DFT results

ωB97X-D3(BJ) run on pre-reaction complex of the gas-phase reaction MoO₂Br₂ + Si(NH₂)₄ → MoO₂(NH₂)Br + SiBr(NH₂)₃, singlet; second reactant: a molecular model of an amino group; surface modeled: silicon nitride finished: length of the Mo–Br bond that is cleaved in the reaction = 2.52 Å, Mayer bond order for the molybdenum–bromine bond that undergoes cleavage in the reaction = 0.87, length of the Si–N bond that is cleaved in the reaction = 1.77 Å, Mayer bond order for the silicon–nitrogen bond that undergoes cleavage in the reaction = 1.00, separation of the molybdenum and nitrogen atoms between which the reaction forms a bond = 2.39 Å, Mayer bond index of the Mo-N bond that the reaction creates = 0.34
RPBE on r2SCAN geometries run on Ta2AlC [P63/mmc], Re on Al's site (remark: not checked against measurements) finished: defect formation energy of dissolved Re, chemical potentials fixed by bulk Re and bulk Al = 1.17 eV